a collision-limit estimate on r2SCAN-D4//PBE0-D3(BJ) predicts that the gas-phase reaction InI → In + I (remark: not checked against measurements; spin-orbit coupling is treated only roughly) has an upper-bound log10 k(p→∞) at 200 °C, with k in s⁻¹ of -20.1, an upper-bound log10 k(p→∞) at 300 °C, with k in s⁻¹ of -14.1 and an upper-bound log10 k(p→∞) at 400 °C, with k in s⁻¹ of -9.9.
a collision-limit estimate on ωB97M(2)//PBE0-D3(BJ) gives the gas-phase reaction SiMe2Cl2 → SiMeCl2 + Me (remark: not checked against measurements) an upper-bound log10 k(p→∞) at 200 °C, with k in s⁻¹ of -25.0, an upper-bound log10 k(p→∞) at 300 °C, with k in s⁻¹ of -17.4 and an upper-bound log10 k(p→∞) at 400 °C, with k in s⁻¹ of -12.0.
a collision-limit estimate on CCSD(T)//PBE0-D3(BJ) gives the gas-phase reaction SEt → S + Et (remark: not checked against measurements) an upper-bound log10 k(p→∞) at 200 °C, with k in s⁻¹ of -14.9, an upper-bound log10 k(p→∞) at 300 °C, with k in s⁻¹ of -9.3 and an upper-bound log10 k(p→∞) at 400 °C, with k in s⁻¹ of -5.4.
a collision-limit estimate on ωB97M-V//PBE0-D3(BJ) gives the gas-phase reaction IrH(PF3)4 → Ir(PF3)4 + H (remark: not checked against measurements) an upper-bound log10 k(p→∞) at 200 °C, with k in s⁻¹ of -21.0, an upper-bound log10 k(p→∞) at 300 °C, with k in s⁻¹ of -14.2 and an upper-bound log10 k(p→∞) at 400 °C, with k in s⁻¹ of -9.4.